Computed values

Crystal & Symmetry & Method & Remark & Magnetic moment [μB/atom] \\
\hline
Na2ZrSnS4 & C2/c & DFT-r2SCAN & - & 0.00 \\
Ba$_{4}$FeCrO$_{4}$(CO$_{3}$)$_{2}$ & P1 & r2SCAN+U+rVV10 & - & 0.00 \\
NpRh2Ge2 & I4/mmm & DFT-PBE & - & 0.86 \\
HfTeSe & P3m1 & r2SCAN+rVV10 & - & 0.00 \\
orthorhombic CuB₃As₂S₂ & No. 31 & DFT-r2SCAN & - & 0.00 \\
zirconium cobalt arsenide (Zr$_{6}$CoAs$_{2}$) & P$\bar{6}$2m & DFT-r2SCAN & - & 0.00 \\
Hg2GeSiO6 & Pmn21 & DFT-r2SCAN & - & 0.00 \\
tetragonal LaOCl & P4/nmm & DFT-HSE06 & - & 0.00 \\
SiB$_{4}$CO$_{6}$ & F$\bar{4}$3m & DFT-r2SCAN & - & 0.00 \\
calcium uranium nitride (Ca$_{3}$UN$_{4}$) & I4/mmm & DFT-r2SCAN & - & 0.00 \\
rubidium manganese chromium fluoride (RbMnCrF$_{6}$) & P4$_{2}$/mmc & DFT-PBE & - & 0.89 \\
actinium nickel iron oxide (Ac$_{2}$NiFeO$_{6}$) & R$\bar{3}$ & r2SCAN+U & - & 0.60 \\
cesium lutetium zinc sulfide (CsLuZnS$_{3}$) & Cmcm & DFT-r2SCAN & - & 0.00 \\
Cr2N & Pnnm & DFT-PBE & - & 0.00 \\
half-Heusler TaRhSn & - & r2SCAN+rVV10 & - & 0.00 \\
rhenium osmium aluminum silicide (ReOsAl$_{3}$Si) & P4/mmm & DFT-r2SCAN & - & 0.00 \\
EuAsO4 & I41/amd & DFT-r2SCAN & the magnetic order is undecided & 1.00 \\
potassium molybdenum sulfide (KMo$_{3}$S$_{3}$) & P6$_{3}$/m & DFT-r2SCAN & - & 0.00 \\
tungsten rhenium boride (W$_{2}$Re$_{5}$B$_{4}$) & R$\bar{3}$m & DFT-PBE & - & 0.00 \\
lithium beryllium hydride (LiBe$_{3}$H$_{7}$) & C2 & DFT-r2SCAN & - & 0.00 \\
potassium palladium oxide (KPd$_{3}$O$_{6}$) & Cmcm & DFT-PBEsol & the magnetic order is undecided & 0.00 \\
Zn2WTe2Cl4 & R3m & r2SCAN+rVV10 & - & 0.00 \\
rubidium silver iron chloride (Rb$_{2}$AgFeCl$_{6}$) & C2/m & r2SCAN+U+rVV10 & - & 0.00 \\
Ni$_{4}$SnAsP$_{2}$ & Pmn2$_{1}$ & DFT-r2SCAN & - & 0.00 \\